* orthorhombic Hf3Pt2PdZnIn2 (010) surface in Amm2, 12.9 Å film: DFT (r2SCAN) surface energy 1.8 J m-2
* trigonal intermetallic SrAu2AgZn2 (10-10) surface in P-3m1, 3.9 Å film: MS-B86bl (remark: doubtful: it includes the strain energy of another functional's geometry) surface energy 0.9 J m-2
* orthorhombic intermetallic Zr5FePt2 (100) surface in Pbam, 7.2 Å film: DFT-LDA (remark: doubtful: it includes the strain energy of another functional's geometry) surface energy 1.8 J m-2
* Ti2InN in R3m, (11-20) surface, 9.1 Å film: DFT-LDA (remark: doubtful: it includes the strain energy of another functional's geometry) surface energy 2.1 J m-2
* trigonal intermetallic Pt7Ni2 (11-20) surface in P-31m, 7.1 Å film: DFT (r2SCAN) surface energy 2.0 J m-2
* Y2SSe2 in Immm, (010) surface, 8.4 Å film: WC (remark: doubtful: it includes the strain energy of another functional's geometry) surface energy 0.5 J m-2
* tetragonal Sr3PbTe4 (strontium lead telluride) in P4/mmm, (110) surface, 6.6 Å film: hybrid DFT (HSE06) surface energy 0.2 J m-2
* tetragonal intermetallic Pd5Au4Bi (110) surface in P4/mmm, 7.1 Å film: SevenNet-l3i5 (machine-learned potential) (remark: doubtful: the cells may differ in a second way, such as a distortion that only some of them made, so their differences needn't come from the stated change) surface energy 0.8 J m-2
* monoclinic intermetallic V3Co7 (100) surface in C2/m, 6.2 Å film: MACE-MPA-0 (machine-learned potential) surface energy 2.7 J m-2
* monoclinic MgCu2In2S5 (magnesium copper indium sulfide) in Cm, (010) surface, 7.9 Å film: DFT (r2SCAN) surface energy 0.6 J m-2
* orthorhombic BaScAuS3 (barium scandium gold sulfide) in Cmcm, (110) surface, 3.8 Å film: PET-MAD-S 1.6 (machine-learned potential) surface energy 0.6 J m-2
* CrMn2Co in P4/mmm, (110) surface, 8.1 Å film: DFT (PBEsol) (remark: doubtful) surface energy 2.9 J m-2